Computed values

- NiO2F2 [P-1]: LDA+U calculated lowest direct bandgap 1.019 eV